Computed values

r2SCAN meta-GGA gives Pd3AuZn in C2/c, No. 15 an E_form of -0.31 eV atom⁻¹. DFT-LDA predicts that BaAgCl6 in R-3m, No. 166 has an E_form of -1.37 eV atom⁻¹. GGA-PBEsol gives MgZnS2 in Cc, No. 9 an E_form of -1.10 eV atom⁻¹. PET-MAD-S 1.6 (machine-learned potential) gives HfPd2Cu in I4/mmm, No. 139 an E_form of -0.65 eV atom⁻¹. DFT-LDA gives UPd2Ga2 in I4/mmm, No. 139 an E_form of -0.32 eV atom⁻¹. MS-B86bl gives Ca3Ga in P4/mmm, No. 123 an E_form of -0.21 eV atom⁻¹. PET-OMat-S (machine-learned potential) gives NbCo4Ti5 in P4/mmm, No. 123 an E_form of -0.31 eV atom⁻¹. LAK predicts that Cs2LiAlH6 in Fm-3m, No. 225 has an E_form of -0.32 eV atom⁻¹.